Simulation summary

Compound & Functional & Remark & Migration energy of the Cu–vacancy pair on Au sites along [001] [eV] & Activation energy for migration of the Cu interstitial or interstitialcy along [001] [eV] & Activation energy for migration of the Cu interstitial or interstitialcy along [1-30] [eV] \\
\hline
grain boundary diffusion of Cu along the Σ5 (310)[001] symmetric tilt grain boundary in fcc Au & r²SCAN & this method missed its lab check & 0.47 & 0.30 & 0.65 \\